DFT results

YPd6Zn5 (space group Cmmm), (010) face, 12.3 Å film / r2SCAN / average nearest-neighbor distance: 2.655 Å / film thickness (nucleus to nucleus): 10.74 Å / closest atom–atom distance: 2.610 Å
Au3Sn2 (space group Fdd2), (010) face, 10.4 Å film / r2SCAN / average nearest-neighbor distance: 2.784 Å / film thickness (nucleus to nucleus): 8.292 Å / closest atom–atom distance: 2.766 Å
Mn2TiSe4 (space group Cm), (010) face, 3.5 Å film / r2SCAN / average nearest-neighbor distance: 2.471 Å / film thickness (nucleus to nucleus): 2.778 Å / closest atom–atom distance: 2.421 Å
CaNiPN (space group P4/nmm), (100) face, 10.9 Å film / r2SCAN / average nearest-neighbor distance: 1.948 Å / film thickness (nucleus to nucleus): 9.225 Å / closest atom–atom distance: 1.605 Å